At the r2SCAN+rVV10 on rev-vdW-DF2 geometries level, an ordered monolayer of the alcohol C12H26O (R-OH → RO* + ½ H2, R = dodecyl) on adsorbate-free RuAl(110) (remark: not checked against measurements; r2SCAN+rVV10's magnetism here may be an artefact; a small difference, which magnifies errors) shows a differential reaction energy per molecule from 3.19 to 3.99 molecules/nm² (negative = favorable) of -2.5 eV and a differential reaction energy per molecule from 3.99 to 5.32 molecules/nm² (negative = favorable) of -1.5 eV.
At the r2SCAN+rVV10 on rev-vdW-DF2 geometries level, an ordered monolayer of the thiol C18H38S (R-SH → RS* + H*, R = octadecyl, H* on a surface anion) on bare hex-La2O3(0001) (remark: not checked against measurements; a small difference, which magnifies errors; at one density or more, includes a rearrangement of the surface) shows a differential reaction energy per molecule from 2.99 to 3.74 molecules/nm² (negative = favorable) of -3.7 eV and a differential reaction energy per molecule from 3.74 to 4.99 molecules/nm² (negative = favorable) of -0.3 eV.
At the r2SCAN+rVV10 on rev-vdW-DF2 geometries level, an ordered monolayer of the phosphonic acid C8H19O3P (R-PO(OH)2 → RPO3H* + ½ H2, R = octyl) on bare Re(0001) (remark: not checked against measurements; a small difference, which magnifies errors) shows a differential reaction energy per molecule from 3.81 to 4.36 molecules/nm² (negative = favorable) of -3.6 eV and a differential reaction energy per molecule from 4.36 to 5.08 molecules/nm² (negative = favorable) of -3.4 eV.
According to optB88-vdW on rev-vdW-DF2 geometries, an ordered monolayer of the sulfonic acid C12H26O3S (R-SO3H → RSO3* + H*, R = dodecyl, H* on a surface anion) on adsorbate-free AlN(10-10) (remark: not checked against measurements; a small difference, which magnifies errors) has a differential reaction energy per molecule from 2.59 to 3.24 molecules/nm² (negative = favorable) of -6.8 eV and a differential reaction energy per molecule from 3.24 to 4.32 molecules/nm² (negative = favorable) of -4.1 eV.
At the rev-vdW-DF2 level, an ordered monolayer of the thiol C8H18S (R-SH → RS* + ½ H2, R = octyl) on clean aluminum (111) surface (remark: not checked against measurements; a thicker slab binds a little more weakly; a small difference, which magnifies errors) shows a differential reaction energy per molecule from 3.63 to 4.15 molecules/nm² (negative = favorable) of -1.3 eV and a differential reaction energy per molecule from 4.15 to 4.84 molecules/nm² (negative = favorable) of -1.5 eV.
At the optB88-vdW on rev-vdW-DF2 geometries level, an ordered monolayer of the phosphonic acid C18H39O3P (R-PO(OH)2 → RPO3H* + ½ H2, R = octadecyl) on bare Cu(110) (remark: not checked against measurements; a thicker slab binds a little more weakly; a small difference, which magnifies errors) shows a differential reaction energy per molecule from 3.19 to 3.72 molecules/nm² (negative = favorable) of -5.1 eV and a differential reaction energy per molecule from 3.72 to 4.46 molecules/nm² (negative = favorable) of -5.1 eV.
At the r2SCAN+rVV10 on rev-vdW-DF2 geometries level, an ordered monolayer of the phosphonic acid C6H6F9O3P (R-PO(OH)2 → RPO3H* + H*, R = 1H,1H,2H,2H-perfluorohexyl, H* on a surface anion) on rutile TiO2, clean (110) surface (remark: not checked against measurements; sensitive to the slab's thickness; a small difference, which magnifies errors) shows a differential reaction energy per molecule from 2.09 to 2.61 molecules/nm² (negative = favorable) of -2.9 eV.
At the r2SCAN+rVV10 on rev-vdW-DF2 geometries level, an ordered monolayer of the aminosilane C10H16F9NSi (O-H* + R-SiMe2(NMe2) → O-SiMe2R* + HNMe2, R = 1H,1H,2H,2H-perfluorohexyl) on hydroxyl-terminated α-Al2O3(0001) (bridging OH, 15.3 nm⁻²) (remark: not checked against measurements; a small difference, which magnifies errors) shows a differential reaction energy per molecule from 2.04 to 2.56 molecules/nm² (negative = favorable) of -0.7 eV and a differential reaction energy per molecule from 2.56 to 3.41 molecules/nm² (negative = favorable) of 3.8 eV.